Calculated properties

Calculations on Li4H2O2BrCl (space group Pm, No. 6) with SevenNet-l3i5 (machine-learned potential) yield a lowest optical phonon at the zone centre (negative if imaginary) of 42.47 cm⁻¹.
With PET-OMAD-S+D3(BJ) (machine-learned potential), we obtain for cesium dibromoiodate(I) (space group R-3m, No. 166) a lowest optical phonon at the zone centre (negative if imaginary) of 52.20 cm⁻¹.
With rVV10, we obtain for Se2S (space group C2) (remark: doubtful: it relaxed to a cell whose proportions differ from the given one's by over 8%) a lowest optical phonon at the zone centre (negative if imaginary) of 117.6 cm⁻¹.
With HSE06, we obtain for ordered ScAl0.5Ga0.5 (space group Fm-3m, No. 225) a lowest optical phonon at the zone centre (negative if imaginary) of 183.3 cm⁻¹.
With SOGGA11, we obtain for diniobium pentoxide (space group C2/m, No. 12) (uniaxially strained by +1.6% along [100]) (remark: doubtful: it relaxed to a cell whose proportions differ from the given one's by over 8%) a lowest optical phonon at the zone centre (negative if imaginary) of 101.1 cm⁻¹, a mean electronic relative permittivity of 3.951 and a long-wavelength refractive index (mean over directions) of 1.988. As measured, unstrained Nb2O5 (B, C2/c) has a refractive index of 2.64 (at 632.8 nm).
With MACE-MPA-0 (machine-learned potential), we obtain for Na2HfSeO6 (space group R-3, No. 148) a lowest optical phonon at the zone centre (negative if imaginary) of 54.35 cm⁻¹.
With r2SCAN, we obtain for rhombohedral barium metatitanate a lowest optical phonon at the zone centre (negative if imaginary) of 170.3 cm⁻¹.
Calculations on the Ti-Zn-Ga compound Ti3Zn2Ga (space group P4/mmm, No. 123) with HSEsol yield a lowest optical phonon at the zone centre (negative if imaginary) of 107.8 cm⁻¹.